Simulation summary

Compound; Space group; Case; Theory; Result
hexagonal YGaO3; P63cm; at 300 K; DFT-r2SCAN; "100 × F_cubic/F_harmonic at classical thermal displacements 15; percent 4-phonon contribution to τ⁻¹ of heat-carrying phonons 4; percentage contribution of tunneling to thermal conductivity 7"
kappa-Ga2O3; Pna21; -; DFT-r2SCAN; "Fröhlich coupling constant α for electrons 1.56; electron polaron binding energy 100 meV; electron polaron effective mass 0.35 m_e; effective longitudinal optical phonon frequency 63 meV"